Computed values

PBEsol run on NbMoSeS2 (space group P21/m), compare: mixture finished: volume in PBEsol = 17.60 Å³ per atom, formation energy in PBEsol = -0.942 eV per atom
r2SCAN run on OsSi₃Sr (space group No. 107) finished: calculated band gap = 0.00 eV
PBEsol run on Co₂Ge₂Sc (space group No. 139), wavelength: 633, thickness: 10 finished: least plasma energy over polarisations = 3.09 eV, ratio of the second-greatest to the greatest of the three principal plasma energies = 0.64, reflectance at 633 nm = 44 %, plasmonic quality −ε1/ε2 at 633 nm = 0.00, lightness L* = 71, redness a* = 4
r2SCAN run on In2TeBr (space group R-3m) finished: formation energy = -0.47 eV/atom
PBE run on NaCl-type zirconium monophosphide finished: density = 5.49 g/cm³, energy above competing phases = 46 meV/atom, cohesive energy = 6.22 eV/atom, states at Fermi level = 0.47 per eV per atom [experiment: density 5.43 g/cm³ (α, X-ray)]
HSE06 run on CCa₂F₂N₂ (space group No. 12) finished: electronic permittivity = 2.42, lowest optical vibration at Γ = 134 cm⁻¹, highest vibration at Γ, with the longitudinal shift = 2215 cm⁻¹
PBEsol, Reuss's bound at 300 K run on Ac4PdTl12 (space group Im-3m) finished: Reuss bulk modulus at 300 K by PBEsol = 49.1 GPa
r2SCAN+D4 run on δ-uranic oxide finished: magnetic moment = 0.00 μB/atom